DFT results

| Formula | Symmetry | Method | Remark | E_form [eV atom⁻¹] |
|---|---|---|---|---|
| MgAg2GeSe4 | Ama2 | revTPSS | doubtful: it includes the strain energy of another functional's geometry | -0.30 |